Calculated properties

1. I2 Nb1 S1 (space group P1): r2SCAN+rVV10, an upper bound polar well depth 3.2 meV atom⁻¹, energy barrier for polarization reversal 23.9 meV atom⁻¹